Calculated properties

Q: What does PBEsol on HSE06 geometries give for Hg on Si's site in 4H-SiC in P63mc (4H polytype, charge -1, spin 1/2, on the hexagonal site of Si, about C1 symmetry, nucleus: Si with 4 C at 1.84 to 1.90 Å, 1.84 Å from the atom with the most spin, mean of 2 alike) (remark: the isotropic part lacks core polarization)?
A: The isotropic ²⁹Si hyperfine coupling a is 12.8 MHz and the axial ²⁹Si hyperfine coupling b (A∥ = a + 2b) is -0.01 MHz.